DFT results

At the r2SCAN+rVV10 level, Zr2GeTe [P6_3/mmc, No. 194] shows a heat of formation of -1.04 eV atom⁻¹. According to DFT-r2SCAN, Sc11Ga20OsO48 [P1, No. 1] has a heat of formation of -2.58 eV atom⁻¹. At the r2SCAN+rVV10 level, InGa2N3 [Cmc21] shows a heat of formation of -0.52 eV atom⁻¹. At the DFT-PBEsol level, Ta4AlC3 MAX phase shows a heat of formation of -0.65 eV atom⁻¹. According to DFT-r2SCAN, MnCo2 [P-3m1, No. 164] has a heat of formation of -0.04 eV atom⁻¹. According to r2SCAN+rVV10, Cs20Bi16N [Pm] (no spin) has a heat of formation of -0.48 eV atom⁻¹. At the DFT-r2SCAN level, Y7Cu3Te12 [P1, No. 1] shows a heat of formation of -1.35 eV atom⁻¹. According to DFT-HSE06, K2Ti2O5 [C2/m, No. 12] has a heat of formation of -2.78 eV atom⁻¹. At the DFT-r2SCAN level, Ac2SnTe [I4_1/amd, No. 141] shows a heat of formation of -1.41 eV atom⁻¹. At the DFT-r2SCAN level, Ac6IrO12 [R-3, No. 148] shows a heat of formation of -3.06 eV atom⁻¹. At the DFT-r2SCAN level, BiInS2 [P2_1/m, No. 11] shows a heat of formation of -0.55 eV atom⁻¹. At the r2SCAN+rVV10 level, γ-Ag5Cd8 shows a heat of formation of -0.07 eV atom⁻¹. Experimentally, Ag5Cd8 (I-43m) has a formation enthalpy of -76.1 kJ/mol (298 K).